First-principles data

* tetragonal YbCu2Ge2 [I4/mmm]: PBEsol with Hubbard-I f levels calculated electronic gap Eg in the Hubbard-I treatment, where it is closed or a 4f state defines it 0.0 eV